r2SCAN meta-GGA predicts that Ti4Ta4W3 in C2/m has a density of states at the Fermi level with spin-orbit coupling of 0.89 per eV per atom and a cohesive energy per atom with spin-orbit coupling (SOC) of 6.50 eV/atom. r2SCAN meta-GGA predicts that Sc2HfCo in Pnma has an optical absorption per unit volume of a small spherical particle in water between 400 and 700 nm of 14 μm²/μm³ and an optical absorption per unit volume of a small spherical particle in water between 700 and 1350 nm of 4.4 μm²/μm³. r2SCAN meta-GGA gives CsLi6NbO6 in R-3m a non-SOC r2SCAN band gap of 4.15 eV. r2SCAN+rVV10 gives Na6Ge2Se7 in C2/c a distance between the nearest germanium and selenium atoms of 2.33 Å and a distance between the nearest sodium and selenium atoms of 2.82 Å. r2SCAN meta-GGA gives CaY5In6 in Immm a reflectivity (450 nm) of 64 %, a reflectivity (550 nm) of 61 %, a reflectivity (633 nm) of 59 % and a reflectivity (650 nm) of 59 %. r2SCAN+U gives MgNbMoO6 in P42nm a magnetization M of 0.11 μB per atom. r2SCAN meta-GGA predicts that Mg3Cu2Ga3 in Cmcm has an interband ε_2 at 3 eV of 14 and an interband ε_2 at 5 eV of 3.4. r2SCAN meta-GGA predicts that Ag2Au3In2 in C2/m has a ρλ along the worst axis of 11.5 ×10⁻¹⁶ Ω m².